When Ar on Al's site at the 1/2⟨110⟩ 60° dislocation in Al (#225) (Burgers vector b = 1/2⟨110⟩, ξ = ⟨110⟩, glide on (111), linear defect density of 1 per 8.5 Å) is calculated with RPBE on PBEsol geometries (remark: the same calculation in r2SCAN missed its lab check), the binding energy to the dislocation (positive if they attract) is 1.15 eV.

When substitutional Ca (Ca_C) in C (#227) (charge state q = 0) is calculated with PBEsol (remark: rough, as its electronic state depends on the k-points; the force constants are rough; sensitive to a small gap between the defect's levels), the on-site force constant of Ca (softest direction) is 17.5 eV/Å², the on-site force constant of Ca (intermediate direction) is 28.1 eV/Å² and the on-site force constant of Ca (stiffest direction) is 57.6 eV/Å².

We ran ωB97M-V//r²SCAN+rVV10 on CF4 adsorbed on chlorinated monoclinic HfO2(-111), with 2.3 terminal Cl and 6.9 bridging Cl per nm² (coverage 0.76 per nm², intact) (remark: not checked against measurements) and found that its adsorption energy (negative if bound) is -0.21 eV.

When a free-standing ZrO2 slab (parent phase: polar orthorhombic Pca21, orientation: (011), cation layers: 6) (polarization along c, 1 F⁻ adsorbed on the positive surface and 1 O replaced by F on the negative surface per 38 Å² cell) is calculated with r²SCAN+rVV10 (remark: not checked against measurements; the bare film is only metastable), the energy change from the bare film (per pair of charges put on the faces, taking up HF and giving off H2O, negative if favorable) is -4.175 eV and the change in ionisation energy from the bare film (from the bulk band edge, mean of both faces) is 1.05 eV.

When a S–Zr defect pair (S_N–Zr_Al) in wurtzite AlN (charge -1, spin 1/2, about C1 symmetry, nucleus: Zr with 4 N at 2.13 to 2.50 Å and 1 S at 2.42 Å, part of the defect and with the most spin) is calculated with r²SCAN on HSE06 geometries (remark: the ground state is unsure), the net spin on the atom (in its Voronoi cell) is 0.486 electrons.

When Ni at the Σ = 9 (114)[1-10] symmetric tilt grain boundary in bcc W (on W sites, solute coverage 2.35 atoms/nm²) is calculated with LAK + Landauer transport (remark: the same calculation in r2SCAN missed its lab check on pure metals' clean boundaries; the functionals differ widely on the added resistance; may not be converged), the specific resistance added to the clean boundary's is 0.010 fΩ m², the specific resistance is 1.56 fΩ m², the mean electron reflection probability is 54.4 % and the Landauer conductance per area is 0.3493 ×10¹⁵ S/m².

We ran PBE0-D3(BJ) on r²SCAN+rVV10 geometries on the reaction Si-C + H2S → Si-SH + H-C of one molecule with one Si-C bond in hydrogenated amorphous silicon carbide (a-SiC:H, 42 at.% H, Si40C44H60 cell) (attack at Si in 4-fold C coordination, breaking a typical 1.88 Å bond to C, which has 2 H and 2 Si nearest neighbors and bond angles of 107°, 108° and 111° with that bond) (remark: barely checked against measurements; the glass is a bond-switching model; probably about 0.2 eV too low, to judge by coupled cluster on molecules) and found that its transition-state energy (relative to the free gas and the empty glass) is 2.68 eV and its activation barrier (from the molecule's lowest state beside the bond) is 2.99 eV.

We ran PBEsol on the band of the rock of CH3 bonded to Si (mixed with the antisymmetric Si-C stretch of CH3 bonded to Si; the 2nd highest in wavenumber of 3 such; 2 modes per cell) at the reacting site after the step O-H* + SiMe3(NMe2) → O-SiMe3* + HNMe2 on saturated GaAs(110) with one Ga–OH bond per topmost Ga and one As–H bond per topmost As (A_cell = 1.4 nm²) (remark: not checked against measurements; the product may have lower forms) and found that its infrared intensity (per cell, field normal to the surface) is 0.1 km/mol.

When the 18 Zn atoms in amorphous indium gallium zinc oxide with an atomic ratio of In:Ga:Zn = 1:2:1 (undefected host, quenched structure no. 7) is calculated with r²SCAN with semicore states (remark: such values missed their lab check; a learned potential made the glass), the mean size of the quadrupole coupling C_Q of ⁶⁷Zn (over all) is 22.0 MHz and the mean size of the quadrupole coupling C_Q of ⁶⁷Zn (over the 15 bonded to 4 O) is 22.1 MHz.

We ran B2GP-PLYP-D3(BJ)//ωB97X-D3(BJ) on the gas-phase dissociative electron attachment e⁻ + CoCp(NCMe) → Co(NCMe) + Cp⁻ (NCMe: acetonitrile) (remark: not checked against measurements; a ground state's spin is unsure; spin-contaminated) and found that its thermochemical threshold energy at 0 K is 1.46 eV.

We ran dielectric-dependent r²SCAN hybrid on r²SCAN geometries on interstitial Si at the Si core of the Lomer edge dislocation in SiC (F-43m) (Burgers vector 1/2⟨110⟩, line along ⟨110⟩, glide plane (001), core structure: 5/7 ring, one defect per 12.3 Å of line) (remark: the same calculation in r2SCAN missed its lab check in Si; an electronic state is unsure; the crystal between the cell's cores is strongly sheared) and found that its binding energy to the dislocation (positive if they attract, Fermi level at mid-gap, charge +1 at the core and +3 in the bulk) is 6.31 eV.

When a Si dangling bond (backed by two Si and one Ge, a centre of the Pb family) with added OH near the interface of Si0.75Ge0.25(001)/SiO2 interface with Si0.75Ge0.25 pseudomorphically strained to Si (depth in Si0.75Ge0.25 = 0.9 Å, relative to interface 1) is calculated with r2SCAN (remark: one site in one model; shallow levels aren't counted; a lower structure may be missing; includes a wider rearrangement of the stack), the stable charge across the gap of Si0.75Ge0.25 is 0.00 e.

When the wet-chemical oxidation of the Ge-Ge bond in a GeH2(GeH3)-GeH3 cluster representing germanium by aqueous HO2⁻ (microsolvated by 2 additional waters, 1 mol/L etchant, concerted oxidation) is calculated with B3LYP-D4/C-PCM (remark: this method missed its lab check; ωB97M-V's barriers for Ge and SiGe are far above those from measured etch rates), the Gibbs energy rise at 25 °C (between the two points that set ωB97M-V's barrier) is 113.5 kJ/mol.

When SiF2(NH2)2 + NH3 → SiF(NH2)3 + HF (gas-phase protonolysis) is calculated with r²SCAN-D4//ωB97X-D3(BJ) (remark: the same calculation in ωB97M-V missed its lab check on activation energies; the saddle lies below the separated products), the activation enthalpy at 298 K (from separated reactants, singlet path) is 68.7 kJ/mol.

We ran harmonic transition-state theory on rev-vdW-DF2 on the reaction HCOOH* → HCO* + OH* on Rh(100) (remark: this method missed its lab check on barriers) and found that its log10 of the forward rate constant in s⁻¹ (200 °C) is 8.7, its log10 of the forward rate constant in s⁻¹ (300 °C) is 9.2, its log10 of the forward rate constant in s⁻¹ (400 °C) is 9.5, its log10 of the backward rate constant in s⁻¹ (300 °C, per site at unit coverages) is 3.7 and its log10 of the reaction probability per collision from the gas (300 °C) is -0.5.

When B on O's site in MgO (Fm-3m) (neutral, 3 unpaired electrons, 1e20 defects/cm³) is calculated with PBEsol (partly with r²SCAN force constants) + T-matrix and Boltzmann transport (remark: the same calculation in r2SCAN missed its lab check; leaves out scattering by the defect's spin or reorientation), the reduction of the lattice thermal conductivity at 300 K is 15 % and the added thermal resistivity at 300 K is 3.4 m K/kW.